{"compound": "CsCNSe", "space_group": "Pnma", "system": "(010) slab, 15.9 Å thick film", "method": "PBEsol", "electron affinity [eV]": 1.46}
{"compound": "BaCaZnP₂", "space_group": "Cmc2₁", "system": "(100) slab, 6.3 Å thick film", "method": "optPBE-vdW", "remark": "doubtful: it includes the strain energy of another functional's geometry", "surface energy [J/m²]": 0.97}
{"compound": "ScNi2Al3", "space_group": "P63/mmc", "method": "MVS", "density of states within about 0.4 eV of the Fermi level [states/eV per atom]": 0.369}
{"compound": "BaAg₂Ge₂", "system": "thin film exposing the (100) face, thickness ~9 Å, Au replacing the outermost Ag atoms", "method": "r2SCAN", "remark": "doubtful", "density of states within about 0.2 eV of the Fermi level [states/eV per atom]": 0.473}
{"compound": "Ru₅Ir₂Ni₃", "space_group": "P3m1", "system": "Mo replacing Ru (site 5 of 5), 20% Mo-doped", "method": "HSE12", "density of states within about 0.4 eV of the Fermi level [states/eV per atom]": 0.412, "spin polarisation near the Fermi level [%]": 0.25, "net spin moment of the cell [μB]": 3.68, "largest spin moment on one atom [μB]": 1.409}
{"compound": "Nb₁₀Si₆C", "space_group": "P3̄1m", "system": "neutral native C interstitial, vs. pure elements, 34 atoms/cell", "method": "MACE-MPA-0 (machine-learned potential)", "formation energy [eV]": -0.92}
{"compound": "AgCuF₆", "space_group": "R3̄", "system": "(112̄0) slab, 13.1 Å thick film", "method": "HISS", "largest spin moment on one atom [μB]": 1.328}
{"compound": "Y2CoAg", "space_group": "P4/mmm", "system": "(110) surface, 9.5 Å film", "method": "PBEsol", "net magnetic moment [μB per atom]": 0.00}
{"compound": "Cu4Mo3WO14", "space_group": "P1", "method": "r2SCAN", "formation energy [eV per atom]": -1.67}
{"compound": "ZnTe", "space_group": "P6₄22", "system": "Ti replacing Zn, substituted fraction x = 1/12", "method": "r2SCAN", "substitution energy [eV]": 0.04}
{"compound": "Ba₂WInO₆", "space_group": "Fm3̄m", "system": "Ca replacing Ba, substituted fraction x = 1/8", "method": "r2SCAN+D3(BJ)-ATM", "remark": "doubtful: the average over energy may be far from the value at the Fermi level itself, and can even change the other way", "density of states within about 0.4 eV of the Fermi level [states/eV per atom]": 0.575}
{"compound": "Ga₅NAs₄", "space_group": "Imm2", "system": "neutral missing As atom (site 1 of 2), supercell size: 30 atoms", "method": "HISS", "density of states within about 0.4 eV of the Fermi level [states/eV per atom]": 0.116}
{"compound": "Sr2TiRuO6", "space_group": "Fm-3m", "system": "neutral Ru vacancy, 40-atom cell, from the pure elements", "method": "LDA", "remark": "doubtful: it includes the strain energy of another functional's geometry", "formation energy [eV]": 5.76}
{"compound": "Sc₇P₃", "space_group": "P6₃mc", "system": "neutral missing Sc atom (site 1 of 3), supercell size: 40 atoms", "method": "OFR2", "density of states within about 0.4 eV of the Fermi level [states/eV per atom]": 0.950}
{"compound": "HfSe₃", "system": "two-dimensional crystal", "method": "HISS", "ionization potential [eV]": 6.13}
{"compound": "K2TiFeO6", "space_group": "P4mm", "method": "r2SCAN", "remark": "doubtful", "density of states within about 0.4 eV of the Fermi level [states/eV per atom]": 0.130, "spin polarisation near the Fermi level [%]": 22.87}